Computed values

Ga6PN2As3 (P31m)
functional: DFT-PBE
density: 5.183 g/cm³
mean distance to the nearest neighbour: 2.180 Å
lattice constant a: 6.477 Å
lattice constant c: 6.191 Å
mean distance from P to its 4 nearest neighbours: 2.476 Å
mean distance from N to its 4 nearest neighbours: 2.084 Å

SiSe2 (I-42d)
functional: DFT-PBEsol
density: 4.058 g/cm³
mean distance to the nearest neighbour: 2.295 Å
lattice constant a: 5.792 Å
lattice constant c: 9.077 Å
mean distance from Se to its 2 nearest neighbours: 2.295 Å
lab value: SiSe2 (phase not stated): density 3.665 g/cm³

SnTiO4 (P312)
functional: DFT-r2SCAN
density: 2.596 g/cm³
mean distance to the nearest neighbour: 1.835 Å
lattice constant a: 5.848 Å
lattice constant c: 9.959 Å
mean distance from Sn to its 4 nearest neighbours: 1.930 Å

Cd2Zn3O5 (Cm)
functional: DFT-PBEsol
density: 6.208 g/cm³
mean distance to the nearest neighbour: 2.011 Å
lattice constant a: 11.24 Å
lattice constant b: 3.336 Å
lattice constant c: 8.252 Å
β of the conventional cell: 120.0 °